Computed values

| Formula | Symmetry | System | Theory | Remark | Resistivity at 300 K [μΩ cm] | experiment |
|---|---|---|---|---|---|---|
| BaSrPdZn | #160 | in the BaSrPdAl lattice | GGA-PBEsol | - | 30 | - |
| Au3In | #194 | - | GGA-PBEsol | - | 12 | - |
| LaSr4 | R-3m | - | GGA-PBEsol | doubtful | 82 | - |
| V6N2O | #162 | - | r²SCAN | - | 31 | - |
| TiNbAlC | #164 | - | r²SCAN | - | 20 | TiNbAlC (P63/mmc): resistivity = 78 μΩ cm (300 K) |
| SrPtSb | #187 | - | GGA-PBEsol | doubtful: two programs disagree under PBEsol | 28 | - |
| TiMoSi4 | #123 | - | r²SCAN | - | 23 | - |
| NbTa2C2 | #166 | - | r²SCAN | - | 15 | - |
| Y2WMo | #99 | - | r²SCAN | - | 34 | - |
| NbAu3 | P4/mmm | - | r²SCAN | - | 14 | - |
| V2In | #139 | uniaxial [001] strain of +3%, laterally clamped | GGA-PBEsol | - | 17 | - |
| Lu2CuAl3 | #8 | - | GGA-PBEsol | - | 36 | - |